Computed values

At the r2SCAN+rVV10 level, one CO2 molecule in Si28B6P4O75 glass (a borophosphosilicate with Si, B and P in the atomic proportions 14:3:2) (site: bottleneck of one cell, ring atoms: 4 Si, 1 B, 2 P, 7 O, center to nearest atom of undisturbed glass: 1.7 Å, closest contact: C–O 2.40 Å) (remark: not checked against measurements; the glass is a bond-switching model) shows an activation energy of permeability (peak of the lowest-barrier path across the glass, gas-phase reference) of 1.33 eV, a diffusion energy barrier ΔE_diff (top of the easiest pathway through the glass, with the lowest-energy site as zero) of 1.79 eV and a ZPE correction to the permeation barrier of 0.05 eV.
At the r2SCAN+rVV10 level, the band of the wag of NH2 bonded to Ga (mixed with the rock of NH2 bonded to Ga; the highest in wavenumber of 3 such; 6 modes per cell) on GaN(0001) with three NH2 and one NH3 per four surface Ga atoms (one adsorbate on each) (1.0 nm² supercell) (remark: the slab has an unscreened polarization field) shows a harmonic wavenumber of the lowest mode in the band of 759 cm⁻¹, a harmonic vibrational frequency of the band's highest mode of 821 cm⁻¹, a harmonic IR band position for out-of-plane polarization of 817 cm⁻¹ and a ν̃_harm for in-plane polarised light of 763 cm⁻¹.
According to r2SCAN on r2SCAN+rVV10 geometries, an isolated slab with 2 metal-atom layers built from bulk ferroelectric Pca21 ZrO2 in the (100) orientation (clean slab with relaxed in-plane lattice vectors, areas from the initial (as-cut) cell, polar axis along [001]) (remark: not checked against measurements; the film left that phase as it relaxed, and what it became depends on the search) has a surface excess energy per unit area relative to the parent crystal, averaged over both sides of 0.789 J/m2, a relative energy with the bulk monoclinic (P21/c) phase set to zero of 683.7 meV per cation and an abs(E_vac(top face) − E_vac(bottom face)) of 0.00 eV.
At the r2SCAN with half a core hole level, an O atom (neighbours Ga at 1.83 Å (which has 4 O), Zn at 1.95 Å (4 O), In at 2.06 Å (5 O); 2.53 Å from the defect) at an O vacancy (charge 0; the missing O was bonded to 1 In and 2 Zn; nearest metals Zn at 1.9 Å, In at 1.9 Å, Zn at 2.3 Å, Ga at 2.8 Å and Ga at 3.0 Å) in amorphous InGaZnO4 (a-InGaZnO4) (remark: such values missed their lab check; a learned potential made the glass) shows a ΔE_onset (O K-edge XAS, relative to the same atom without the defect) of -0.15 eV and a shift in the center of gravity of the O K-edge absorption relative to the same atom without the defect of -0.16 eV.
According to HSE06 band edges on the r2SCAN+rVV10 line-up, a shorted capacitor of polar (Pca21) ZrO2 (001) between Si-ended NiSi2(001) electrodes (8 cation planes thick, fluorite-type NiSi2 strained to fit the film, abrupt single-domain model, polarization counted from cubic fluorite) (remark: this method missed its lab check; the electrode is strained by up to 5.8%; an electrode reconstructed) has an electron injection barrier at the electrode from which the polarization points away of 1.63 eV, a Schottky barrier for electrons Φ_Bn (P toward the contact) of 1.45 eV, a p-type SBH (polarization away from the interface) of 3.88 eV and a hole barrier height for polarization directed toward the interface of 4.06 eV.
According to DFT-PBEsol, polar orthorhombic ZrO2 (space group 29) with cation-site Mg at 3.12% and compensating O vacancies on 1.56% of the O sublattice ((111) film, equibiaxial strain +1%, one SQS realization, cell contents Zr31MgO63) (remark: not checked against measurements) has an ε_r^S (static, mean) of 27.5, a through-thickness static dielectric constant at fixed strain of 27.2, a mean high-frequency relative permittivity of 5.42, a κ along the long axis a (static, fixed strain) of 22.9, a static dielectric constant along b at fixed strain of 29.8 and an ε_c at fixed strain (static, polar axis) of 29.7.
At the DFT-r2SCAN level, an O atom (bonded to 3 Ga and 1 Zn; to 2 Ga and 1 Zn without the defect; 2.08 Å from the defect) at an O vacancy holding two H (charge +2; as one H on metal and a hydroxyl; the missing O was bonded to 3 Ga; nearest metals Ga at 1.6 Å, Ga at 2.0 Å, Ga at 2.3 Å, Zn at 3.1 Å and Ga at 3.2 Å) in Ga-Zn-O in the amorphous phase (Ga:Zn at. ratio 2:1) (remark: such values missed their lab check; a learned potential made the glass) shows an electric quadrupole coupling constant C_Q of the O-17 nucleus of 4.06 MHz and a quadrupole asymmetry parameter η of 0.66.
At the r2SCAN + transition-state theory with r2SCAN vibrations level, Ti5Si3 (P63/mcm, No. 193) (off-stoichiometric, +0.2 at.% Si) (remark: this method missed its lab check on diffusion in compounds; a lower path may exist; uses lower magnetic states in which it wasn't relaxed) shows a local Arrhenius slope −k_B ∂ln D/∂(1/T) at 300 °C for net-transport, non-tracer D of Si within the basal plane of 4.60 eV, a common logarithm of the basal-plane net-transport diffusivity (not the tracer value) of silicon in cm²/s at 100 °C of -62.7, a common logarithm of the basal-plane net-transport diffusivity (not the tracer value) of silicon in cm²/s at 300 °C of -41.0, a common logarithm of the basal-plane net-transport diffusivity (not the tracer value) of silicon in cm²/s at 400 °C of -35.0, a D_0,⟂c(Si), net-transport diffusion coefficient, not tracer of 0.3 cm²/s and a ΔV* for Si diffusion ⊥ c (net transport, not tracer) of 0.35 atomic volumes.
According to rev-vdW-DF2, Mo(NH)F6 adsorbed on Mo/N-terminated β-Mo2N(001) (remark: this method missed its lab check; some starts fell apart, so it may be short-lived) has a formation energy relative to Mo(s), HF(g), NH3(g) and H2(g) of -5.05 eV.
According to DD-RSH-CAM, Hf on Cd's site in wurtzite CdSe (P63mc) (remark: a further charge may be stable) has a highest stable charge state of 2 e and a lowest value of q among the stable charge states of 0.00 e.
At the rev-vdW-DF2 level, Al(CH3CH(CH2)CH3)2(CH3O) adsorbed on Al-terminated Al3Ta(110) (remark: a bond is so stretched that an adsorbate may be little more than its pieces; some starts fell apart, so it may be short-lived) shows an adsorption zero-point energy difference, adsorbed minus free state of -0.01 eV, a net Bader charge of the adsorbate of -1.02 e, a ΔΦ upon adsorption (1 adsorbate per 1.86 nm²) of -0.37 eV and a largest harmonic frequency of the adsorbed species of 3015 cm⁻¹.
According to DFT-PBEsol, diffusion of the N vacancy along the (0001) twin boundary in WC-type TaN (remark: not checked against measurements) has a migration barrier along [11-20] of 4.08 eV, a migration barrier along [-1100] of 4.08 eV, a lowest activation energy for migration along the boundary minus that in the bulk of 0.19 eV and a migration barrier in the easiest direction minus the bulk's, plus the segregation energy of -1.66 eV.
According to HSE06-D3(BJ)//r2SCAN+rVV10, the reaction O-H* + EtI → O-C2H5* + HI (EtI = iodoethane) on methylated amorphous SiO2 (a model of SiOCH), with 2.8 Si-CH3 and 1.4 OH per nm² (1.45 nm² cell) (remark: not checked against measurements; one patch of a glass that a learned potential made; the slab may have a lower form) has an energy of the adsorbed products relative to the separated reactants of -0.11 eV, a reaction energy to the fully separated products, referenced to the separated reactants of 0.23 eV and a ΔE_des (gaseous product) of 0.35 eV.
At the DFT-r2SCAN level, substitutional Zr on the Ga site in ordered Ga0.125Al0.875N (Cm, No. 8) (chemically ordered alloy) shows a number of unpaired electrons in the +1 charge state of 0.0 and a number of unpaired electrons in the 0 charge state of 1.
According to PBE0-D3(BJ)//ωB97X-D3(BJ), the gas-phase ion-pair formation e⁻ + SnH2(NMe2) → SnH2⁺ (as loosely held pieces) + NMe2⁻ + e⁻ (remark: not checked against measurements) has a thermochemical threshold at 0 K of 8.95 eV.
At the r2SCAN+rVV10 on r2SCAN geometries level, cleavage on the (001) plane of NiSi (Pnma) (MnP-type structure, axes b < a < c, cut between atomic planes 0.93 Å apart, with Si outermost on both sides, reconstructed in a cell of 5.11 × 6.69 Å) (remark: not checked against measurements) shows a Griffith work of fracture after relaxation (both fracture surfaces together, lowest-energy structure identified by r2SCAN) of 4.41 J/m2.